According to PBEsol, Mg2ScAl (P4/mmm) has a bulk modulus of 58 GPa.

According to r2SCAN, rhombohedral Ti2AlC (R3m, rhombohedral) has a formation energy of -0.80 eV per atom.